Q: What does r2SCAN+rVV10 give for CdTe4 [No. 84]?
A: The formation energy is -0.02 eV per atom.

Task: estimate the r2SCAN+rVV10 result for SnGe3Te4 [No. 160].
Answer: formation energy -0.09 eV per atom

Q: What does r²SCAN give for Ru2GaP [No. 4]?
A: The formation energy is -0.46 eV per atom.

Task: estimate the r²SCAN result for Mg2Si2As3P [C2].
Answer: formation energy -0.45 eV per atom

Q: What does r²SCAN give for CdIr2Se4 [No. 164]?
A: The formation energy is -0.34 eV per atom.

Experimentally, NiO (Fm-3m) has a formation enthalpy of -244 kJ/mol (298 K).
Task: estimate the r2SCAN+U result for nickel(II) oxide (NiO) [No. 164].
Answer: formation energy -1.03 eV per atom

Q: What does r²SCAN give for bismuth tetroxide (BiO2) [No. 194]?
A: The formation energy is -0.72 eV per atom.

Q: What does HSE give for AcZnAsO [No. 129]?
A: The formation energy is -1.98 eV per atom.

Task: estimate the optB86b-vdW result for 1T-silicon ditelluride [No. 164].
Answer: formation energy 0.06 eV per atom

Q: What does vdW-DF-cx give for ScSbO3 [No. 148]?
A: The formation energy is -2.40 eV per atom.

Task: estimate the r²SCAN result for Nb2AlC MAX phase.
Answer: formation energy -0.60 eV per atom

Task: estimate the HSE result for LiGaWMo2O8 [No. 8].
Answer: formation energy -1.98 eV per atom

Q: What does HSE06+D3 give for ZnInGaSnP4 [No. 82]?
A: The formation energy is -0.32 eV per atom.

Task: estimate the r²SCAN result for YCu3Sc2S6 [No. 146].
Answer: formation energy -1.52 eV per atom

Task: estimate the r²SCAN result for HfMnCo4Al2 [No. 123].
Answer: formation energy -0.44 eV per atom

Task: estimate the HSE result for HgGa2SiP4 [No. 82].
Answer: formation energy -0.30 eV per atom

Q: What does r²SCAN give for calcium indate (CaIn2O4) [No. 227]?
A: The formation energy is -2.25 eV per atom.

Task: estimate the HSE06+D3 result for Sn2GeSi [I-42d].
Answer: formation energy 0.09 eV per atom

Task: estimate the r2SCAN+rVV10 result for Cd6InSb4I3 [No. 119].
Answer: formation energy -0.25 eV per atom

Task: estimate the r²SCAN result for Zr6Al3BC7 [R3m].
Answer: formation energy -0.74 eV per atom

Q: What does r2SCAN+U give for PbV4O9 [No. 85]?
A: The formation energy is -2.31 eV per atom.

Q: What does r2SCAN+U give for LaCuO2 [No. 205]?
A: The formation energy is -2.43 eV per atom.

Task: estimate the r2SCAN+rVV10 result for KNaPd3PtSe6 [No. 156].
Answer: formation energy -0.65 eV per atom

Q: What does r2SCAN+rVV10 give for HgCdAsBr [No. 10]?
A: The formation energy is -0.42 eV per atom.